DFT results

| crystal | symmetry | case | method | remark | result |
|---|---|---|---|---|---|
| ordered Sc0.8Ga0.2N | Immm | - | MACE-MPA-0+D3(BJ) (machine-learned potential) | - | VRH shear modulus G 143.3 GPa; Young's modulus (Voigt–Reuss–Hill average) 351.6 GPa; isotropic Poisson ratio (VRH) 0.226; vL (polycrystal) 9.106 km s⁻¹; S-wave velocity of the polycrystalline material 5.416 km s⁻¹; θD from elastic constants 806.2 K |
| As2 Ga3 In2 P3 | R3m | neutral gallium-site vacancy (V_Ga) (site 3 of 3), vs. pure elements, 40 atoms/cell | PBEsol | doubtful | E_f 3.83 eV |
| chalcopyrite magnesium silicon diphosphide | I-42d | yttrium substituting for magnesium (Y_Mg), 1 out of 10 | HSE06 | doubtful: it includes the strain energy of another functional's geometry | ΔE_sub 0.38 eV |
| O6 Pt1 Sr2 Ti1 | I4/m | - | HSE06 | - | a-axis lattice constant 5.512 Å; length of lattice vector c 7.871 Å; theoretical density 7.142 g/cm^3; mean nearest-neighbour distance 2.077 Å; minimum distance between any two atoms 1.938 Å |